Simulation summary

orthorhombic Al4PAs2Sb (space group Pmm2, #25), +2.4% uniaxial strain along [100] by rSCAN -> strain energy 4.590 meV/atom, axial stress under uniaxial loading (tensile positive) 2.570 GPa
rhombohedral ordered InP0.5Sb0.5 (space group R3m, #160) by PBE+D3 -> average DOS within approximately ±0.2 eV of the Fermi level 0.047 states/eV per atom
orthorhombic CdPbSeTe (space group Amm2, #38), at 2 GPa by DFT-PBEsol -> lattice constant a 5.815 angstrom, unit-cell parameter b 6.066 angstrom, length of lattice vector c 6.222 angstrom, mass per unit volume 7.963 g/cm³, mean nearest-neighbor separation 2.823 angstrom, minimum first-shell distance around Pb 2.911 angstrom
YLaGeI2, 2D form by HSE06@PBE (remark: doubtful) -> ionization potential 4.97 eV